potassium pentafluorodistannate(II) (P$\bar{1}$) was studied in r²SCAN+rVV10, where its mass density equals 4.27 g/cm^3, its decomposition energy ΔE$_d$ (compound minus competing phases) equals 7 meV per atom and its crystal binding energy relative to isolated atoms equals 4.17 eV atom⁻¹.
BaSbO$_3$ (P$\bar{1}$) was studied in r2SCAN, where its mass density equals 6.56 g/cm^3, its decomposition energy ΔE$_d$ (compound minus competing phases) equals 63 meV per atom and its crystal binding energy relative to isolated atoms equals 4.83 eV atom⁻¹.
Within PBEsol, Ra$_2$CuSbF$_2$ (P6$_3$/mmc) is found to have a mass density of 7.33 g/cm^3.
LiFeP (P4/nmm) was studied in r²SCAN+rVV10, where its mass density equals 3.76 g/cm^3, its decomposition energy ΔE$_d$ (compound minus competing phases) equals -12 meV per atom, its crystal binding energy relative to isolated atoms equals 3.95 eV atom⁻¹ and its D(E$_F$) equals 0.11 per eV per atom.
Within r2SCAN, CaTaN$_2$ (P6$_3$/mmc) is found to have a mass density of 8.61 g/cm^3, a decomposition energy ΔE$_d$ (compound minus competing phases) of 41 meV per atom, a crystal binding energy relative to isolated atoms of 6.31 eV atom⁻¹ and a D(E$_F$) of 0.33 per eV per atom.
KBaP (F$\bar{4}$3m) was studied in r²SCAN+rVV10, where its mass density equals 3.14 g/cm^3, its decomposition energy ΔE$_d$ (compound minus competing phases) equals 13 meV per atom and its crystal binding energy relative to isolated atoms equals 3.11 eV atom⁻¹.
Within r²SCAN+U, NaMoF$_6$ (C2/m) is found to have a mass density of 2.92 g/cm^3 and a decomposition energy ΔE$_d$ (compound minus competing phases) of -29 meV per atom.
Within r²SCAN+rVV10, RbNaO (P4/nmm) is found to have a mass density of 3.96 g/cm^3, a decomposition energy ΔE$_d$ (compound minus competing phases) of -17 meV per atom and a crystal binding energy relative to isolated atoms of 2.87 eV atom⁻¹.
Li$_2$BaAgCuSe$_3$ (Cmcm) was studied in r2SCAN, where its mass density equals 5.09 g/cm^3 and its crystal binding energy relative to isolated atoms equals 3.59 eV atom⁻¹.
niobyl phosphate (Pc) (ISPIN = 1) was studied in r2SCAN, where its mass density equals 3.41 g/cm^3 and its crystal binding energy relative to isolated atoms equals 6.09 eV atom⁻¹.
Sc$_2$HfSe$_4$ (Cmmm) was studied in r²SCAN+rVV10, where its mass density equals 6.26 g/cm^3, its decomposition energy ΔE$_d$ (compound minus competing phases) equals 21 meV per atom, its crystal binding energy relative to isolated atoms equals 5.49 eV atom⁻¹ and its D(E$_F$) equals 0.45 per eV per atom.
PtMoTe (P4/nmm) was studied in r²SCAN+rVV10, where its mass density equals 11.90 g/cm^3, its decomposition energy ΔE$_d$ (compound minus competing phases) equals 389 meV per atom, its crystal binding energy relative to isolated atoms equals 4.85 eV atom⁻¹ and its D(E$_F$) equals 0.53 per eV per atom.
Within r2SCAN, LiAgGe2Cl6 (R3) is found to have a mass density of 2.88 g/cm^3, a decomposition energy ΔE$_d$ (compound minus competing phases) of 36 meV per atom and a crystal binding energy relative to isolated atoms of 3.06 eV atom⁻¹.
LuAgBe$_3$S$_5$ (R3m) was studied in r2SCAN, where its mass density equals 4.48 g/cm^3 and its crystal binding energy relative to isolated atoms equals 4.60 eV atom⁻¹.
CaSbS$_2$I (C2/m) was studied in rev-vdW-DF2, where its mass density equals 4.16 g/cm^3 and its decomposition energy ΔE$_d$ (compound minus competing phases) equals 29 meV per atom.
MgAg2 (I4/mmm) was studied in r2SCAN, where its mass density equals 7.52 g/cm^3, its decomposition energy ΔE$_d$ (compound minus competing phases) equals 15 meV per atom, its crystal binding energy relative to isolated atoms equals 2.63 eV atom⁻¹ and its D(E$_F$) equals 0.29 per eV per atom.
Within PBE, Cs$_2$ZnSb$_4$ (I$\bar{4}$2d) is found to have a mass density of 4.95 g/cm^3, a decomposition energy ΔE$_d$ (compound minus competing phases) of 49 meV per atom and a crystal binding energy relative to isolated atoms of 2.17 eV atom⁻¹.
CsNaZrI6 (P312) was studied in r²SCAN+rVV10, where its mass density equals 3.83 g/cm^3, its decomposition energy ΔE$_d$ (compound minus competing phases) equals 74 meV per atom and its crystal binding energy relative to isolated atoms equals 3.13 eV atom⁻¹.
Within r²SCAN+rVV10, NaPtSb (P6$_3$mc) is found to have a mass density of 9.54 g/cm^3, a decomposition energy ΔE$_d$ (compound minus competing phases) of 82 meV per atom, a crystal binding energy relative to isolated atoms of 3.82 eV atom⁻¹ and a D(E$_F$) of 0.37 per eV per atom.
AuBSe$_2$ (Ibam) was studied in r²SCAN+rVV10, where its mass density equals 7.56 g/cm^3, its crystal binding energy relative to isolated atoms equals 4.00 eV atom⁻¹ and its D(E$_F$) equals 0.005 per eV per atom.
Within r2SCAN, KCaIrH$_6$ (F$\bar{4}$3m) is found to have a mass density of 4.33 g/cm^3 and a crystal binding energy relative to isolated atoms of 3.28 eV atom⁻¹.
Within r2SCAN, ErGa (Cmcm) is found to have a mass density of 8.59 g/cm^3, a decomposition energy ΔE$_d$ (compound minus competing phases) of -45 meV per atom and a D(E$_F$) of 0.54 per eV per atom.
PaGeS (P4/nmm) was studied in r2SCAN, where its mass density equals 9.12 g/cm^3, its decomposition energy ΔE$_d$ (compound minus competing phases) equals 17 meV per atom, its crystal binding energy relative to isolated atoms equals 5.70 eV atom⁻¹ and its D(E$_F$) equals 1.13 per eV per atom.
La$_3$TlH (Pm$\bar{3}$m) was studied in r2SCAN, where its mass density equals 7.64 g/cm^3, its decomposition energy ΔE$_d$ (compound minus competing phases) equals 72 meV per atom, its crystal binding energy relative to isolated atoms equals 3.65 eV atom⁻¹ and its D(E$_F$) equals 0.71 per eV per atom.